First-principles data

* Pd6RuZn (space group P4/mmm): PBEsol+DMFT largest lasting moment of a d shell in the paramagnet 1.188 μB, largest instantaneous moment of a d shell 1.908 μB, mass enhancement of the quasiparticles 1.716